First-principles data

r2SCAN run on Na₃WO₄Cl in P4/nmm, at 300 K finished: median speed (heat carriers) = 1.8 km/s
r²SCAN+rVV10 run on MgMoTeO₆ in P2₁2₁2, at 300 K finished: median speed (heat carriers along the worst direction) = 1.5 km/s
r2SCAN run on CsCrP₂S₇ in C2, at 600 K finished: median speed (heat carriers along the best direction) = 1.2 km/s
r2SCAN run on KNaAl₂O(AsO₄)₂ in Pnma, at 300 K finished: median speed (heat carriers along the best direction) = 1.8 km/s, median lifetime (heat carriers along the best direction) = 0.60 ps
r2SCAN run on Zn₄P₆N₁₂S in I4̄3m, at 600 K finished: median speed (heat carriers) = 4.1 km/s
r2SCAN run on GeO₂ in Ama2, at 300 K finished: median speed (heat carriers along the best direction) = 2.5 km/s
r²SCAN+rVV10 run on Li₂C₂N₈·2H₂O in P1̄, at 300 K finished: median speed (heat carriers along the worst direction) = 1.7 km/s, median lifetime (heat carriers along the worst direction) = 8.3 ps
r²SCAN+rVV10 run on AuSeO₄ in P1̄, at 300 K finished: median speed (heat carriers along the worst direction) = 0.91 km/s, median lifetime (heat carriers along the worst direction) = 8.1 ps
r2SCAN run on kieserite-type MgSeO4·H2O in C2/c, at 300 K finished: median speed (heat carriers along the best direction) = 2.1 km/s, median lifetime (heat carriers along the best direction) = 6.8 ps
r2SCAN run on KBe₂B₃O₇ in C2/c, at 600 K finished: median speed (heat carriers along the best direction) = 2.4 km/s, median lifetime (heat carriers along the best direction) = 1.2 ps
r2SCAN run on Zn₄B₆O₁₃ in I4̄3m, at 600 K finished: median speed (heat carriers) = 4.3 km/s
r2SCAN run on BaAu₂(SO₄)₄ in C2/m, at 300 K finished: median speed (heat carriers along the best direction) = 1.7 km/s, median lifetime (heat carriers along the best direction) = 5.0 ps
r2SCAN run on moganite-type AlPO₄ in P2/c, at 300 K finished: median speed (heat carriers along the best direction) = 2.7 km/s, median lifetime (heat carriers along the best direction) = 11 ps
r2SCAN run on RbAlSiO₄ in Pna2₁, at 300 K finished: median speed (heat carriers along the best direction) = 1.9 km/s
r2SCAN run on NbP4O12 in C2/c, at 300 K finished: median speed (heat carriers along the worst direction) = 1.9 km/s, median lifetime (heat carriers along the worst direction) = 5.3 ps
r²SCAN+U run on Ag₂MnTeO₆ in R3, at 300 K finished: median speed (heat carriers) = 2.3 km/s
r2SCAN run on Rb₃Ta(O₂)₄ in I4̄2m, at 300 K finished: median speed (heat carriers) = 1.5 km/s
r2SCAN run on LiZn(CO₃)(OH) in Pmn2₁, at 300 K finished: median speed (heat carriers along the best direction) = 2.5 km/s
r²SCAN+U run on SrMo₃O₆(PO₄)₂ in P2₁/m, at 600 K finished: median speed (heat carriers along the best direction) = 1.9 km/s, median lifetime (heat carriers along the best direction) = 1.6 ps
r²SCAN+rVV10 run on MgS₂O₆F₂ in P3̄, at 300 K finished: median speed (heat carriers along the worst direction) = 1.6 km/s, median lifetime (heat carriers along the worst direction) = 8.1 ps
r²SCAN+rVV10 run on copper vanadium oxide (CuVO₄) in Imma, at 600 K finished: median speed (heat carriers along the worst direction) = 2.2 km/s, median lifetime (heat carriers along the worst direction) = 2.3 ps
r2SCAN run on SrSO₄ in P6₄22, at 600 K finished: median speed (heat carriers along the best direction) = 2.3 km/s
r2SCAN run on Ge₃N₄ in I4̄3d, at 300 K finished: median speed (heat carriers) = 3.9 km/s
r²SCAN+rVV10 run on YO(NO₃) in Pcca, at 300 K finished: median speed (heat carriers along the best direction) = 2.4 km/s, median lifetime (heat carriers along the best direction) = 2.4 ps